| formula | space group | system | theory | remark | surface energy γ [J m-2] | lab value |
|---|---|---|---|---|---|---|
| NaLiHgGe | No. 11 | (001) surface plane | r2SCAN+rVV10 | - | 0.48 | - |
| Cs4InSn2Bi | No. 15 | (112) surface plane | r²SCAN | - | 0.20 | - |
| Rh3CuAl4 | No. 123 | (103) surface plane | r²SCAN | - | 1.94 | - |
| Ru2WReO8 | No. 34 | (011) surface plane | r²SCAN | - | 1.39 | - |
| YFeRu | No. 74 | (011) surface plane | r²SCAN | - | 1.78 | - |
| Ba2CuHgO4 | No. 123 | (110) surface plane, alternate slab termination | r²SCAN | may be polar | 1.10 | - |
| Na2Ti2NbTe5 | Pmm2 | (011) surface | r²SCAN | - | 0.41 | - |
| VRh2 | No. 71 | (101) surface plane | r²SCAN | - | 2.19 | - |
| Cr6Co3NiSi2C2 | No. 25 | (100) surface plane | r²SCAN | - | 1.87 | - |
| antifluorite Rh2P | - | (110) surface plane | GGA-PBEsol | - | 2.01 | - |
| Ti4MnGa3 | P4/mmm | (110) surface | r²SCAN | - | 1.60 | - |
| SiO2 | I-43m | (100) surface | r2SCAN+rVV10 | may be polar | 1.89 | SiO2 (phase not stated): mean surface energy 0.287 J/m² |
| LaMoN3 | Cm | (110) surface | r²SCAN | may be polar | 1.20 | - |
| BiInO3 | No. 55 | (122) surface plane | r²SCAN | - | 0.94 | - |
| VCrCo2Si2 | No. 31 | (112) surface plane | r²SCAN | - | 2.39 | - |
| Ca2SnS4 | No. 227 | (100) surface plane | r2SCAN+rVV10 | - | 0.64 | - |
| Mn3Fe4Pd | P4mm | (001) surface | r²SCAN | - | 1.63 | - |
| Ba2SrCu3O7 | No. 47 | (101) surface plane | r²SCAN | - | 0.87 | - |
| MgZn2Se3 | Imm2 | (100) surface | r²SCAN | - | 0.45 | - |
| Na3BO3 | No. 14 | (10-2) surface plane | r²SCAN | - | 0.57 | - |
| NiAs-type VTe | - | (21-30) surface plane | r2SCAN+rVV10 | - | 1.31 | - |
| Ba6Bi2O11 | P1 | (100) surface | r²SCAN | - | 0.78 | - |
| MnFe3Al | No. 14 | (102) surface plane | r²SCAN | - | 2.12 | - |
| GaVO2 | No. 166 | (0001) surface plane | r²SCAN | - | 0.53 | - |